DFT results

[r2SCAN meta-GGA] Zr6CoGa2H10 (space group P-62c, hexagonal): DOS(EF) = 0.16 per eV per atom
[r2SCAN meta-GGA] Sr8Mn2PtN8 (space group C2/m): DOS(EF) = 0.40 per eV per atom
[r2SCAN meta-GGA] Pd3PtB (space group Imma, orthorhombic): DOS(EF) = 0.33 per eV per atom
[r2SCAN meta-GGA] MgAl2(PO4)3 (space group Cc, monoclinic): DOS(EF) = 0.33 per eV per atom
[r2SCAN meta-GGA] SrRh5As2 (space group Immm, orthorhombic): DOS(EF) = 0.51 per eV per atom
[r2SCAN meta-GGA] Y6As3TeS2 (space group C2/m): DOS(EF) = 0.33 per eV per atom
[r2SCAN meta-GGA] ScCu2Si3 (space group C2/m, monoclinic): DOS(EF) = 0.22 per eV per atom
[r2SCAN meta-GGA] La2Cu5Zn12 (space group R-3m, rhombohedral): DOS(EF) = 0.39 per eV per atom